First-principles data

[PBE] GaAl5N6 (P31m): calculated widest gap in the density of states around EF = 3.623 eV, calculated ε(lowest unoccupied) − ε(highest occupied) = 3.623 eV